Computed values

| formula | space group | system | method | remark | surface energy per unit area [J/m²] |
|---|---|---|---|---|---|
| TeSe (110) | I4/mmm, No. 139 | outermost layer TeSe, subsurface TeSe | r²SCAN+rVV10 | - | 0.3 |
| GaAlTe3 | Cc | (010) surface, ending in AlTe2 over Te | r²SCAN+rVV10 | - | 0.5 |
| Mg₃MnO₈B₂ (111) | C2/m, No. 12 | outermost layer O, subsurface half a layer of Mg₂B₂, O, O, O and MgMn | r²SCAN+U | - | 1.2 |
| SrGa₂P₄O₁₄ (112) | P1̄, No. 2 | outermost layer half a layer of O, subsurface O | r²SCAN | - | 0.8 |
| Y₃La₂Si₄ (100) | P2₁/c, No. 14 | outermost layer Si, subsurface La | r²SCAN | - | 1.1 |
| PdSrF₄ (112) | I4/mcm, No. 140 | outermost layer F, subsurface 2 F | r²SCAN | - | 0.7 |
| Al₂NiCo (001) | P4/mmm, No. 123 | outermost layer half a layer of Ni, subsurface Al | r²SCAN | - | 2.6 |
| NbO₂ (100) | C2/m, No. 12 | outermost layer O, subsurface Nb | r²SCAN | - | 1.1 |
| Hg₂MgS₃ (110) | Imm2, No. 44 | outermost layer half a layer of Mg, subsurface S | r²SCAN+rVV10 | - | 0.6 |
| Sc2PtCuGa4 | Amm2 | (100) surface, ending in half a plane of ScCu over Ga | r²SCAN | - | 1.7 |
| TiZr₂C₃ (101̄0) | P3̄m1, No. 164 | outermost layer C (out of ZrC), subsurface Zr (out of ZrC) and TiC | r²SCAN | - | 3.3 |
| Y2AlSi2 | Immm | (011) surface, ending in half a plane of Al over YSi | r²SCAN | - | 1.2 |
| ilmenite-type ZnSnO3 | R-3 | (10-14) surface, ending in O over 2 O | r²SCAN | - | 1.1 |
| Ti₄SrO₈ (001) | P1̄, No. 2 | outermost layer half a layer of Sr, subsurface 3 O | r²SCAN+U | The ionisation energy lies outside the usual range, so it may be wrong | 0.7 |
| Ga₅Mg₂ (100) | I4/mmm, No. 139 | outermost layer MgGa, subsurface 3 Ga | r²SCAN | - | 0.8 |
| BaVO₆P (010) | P2₁/c, No. 14 | outermost layer O, subsurface Ba | r²SCAN | - | 0.6 |